- MnFeAl2 (I-4m2), (100) surface, 5.4 Å film: DFT-r2SCAN (remark: doubtful: it includes the strain energy of another functional's geometry) surface energy γ 1.94 J/m²
- ferroelectric LiNbO3 (R3c), neutral Nb vacancy, 40-atom cell, from the pure elements: DFT-HSE06 (remark: doubtful: it includes the strain energy of another functional's geometry) defect formation energy 18.68 eV